Computed values

Q: What does DFT-r2SCAN give for MgRu$_{5}$ (P$\bar{6}$m2, no. 187)?
A: The V/N is 14.0 Å3/atom.